{"compound": "InAlO3", "space_group": "R32", "system": "neutral antisite indium on the aluminum sublattice, 40-atom cell, chemical potentials of the pure elements", "method": "GGA-PBE", "remark": "doubtful: it includes the strain energy of another functional's geometry", "formation energy E_f [eV]": 4.35}
{"compound": "InGaMgO4", "space_group": "R3m", "system": "neutral magnesium vacancy, 28-atom cell, chemical potentials of the pure elements", "method": "GGA-PBEsol", "formation energy E_f [eV]": 9.20}
{"compound": "wurtzite AlN", "system": "neutral hydrogen interstitial, supercell of 48 atoms, under nitrogen-rich conditions", "method": "GGA-PBE", "remark": "doubtful: it includes the strain energy of another functional's geometry", "formation energy E_f [eV]": 2.76}
{"compound": "Cu2H", "space_group": "C2/m", "system": "neutral boron interstitial, supercell of 36 atoms, under hydrogen-rich conditions", "method": "MACE-MPA-0 (machine-learned potential)", "formation energy E_f [eV]": 2.26}
{"compound": "Ti2NbAl9", "space_group": "C2/m", "system": "neutral titanium vacancy, 36-atom cell, chemical potentials of the pure elements", "method": "PET-OMat-S (machine-learned potential)", "formation energy E_f [eV]": 2.33}
{"compound": "ZnGeP2", "space_group": "P-4m2", "system": "neutral P-on-Zn antisite, 32-atom cell, from the pure elements", "method": "DFT-LDA", "remark": "doubtful: it includes the strain energy of another functional's geometry", "formation energy E_f [eV]": 2.77}
{"compound": "SnPtS2Se2", "space_group": "P3m1", "system": "neutral Sn interstitial, 24-atom cell, from the pure elements", "method": "optB88-vdW", "remark": "doubtful: it includes the strain energy of another functional's geometry", "formation energy E_f [eV]": 0.97}
{"compound": "ordered CdSe0.5Te0.5", "space_group": "P-4m2", "system": "neutral selenium self-interstitial, +2% biaxial (001) strain, 32-atom supercell, elemental reference states", "method": "DFT-LDA", "formation energy E_f [eV]": 0.80}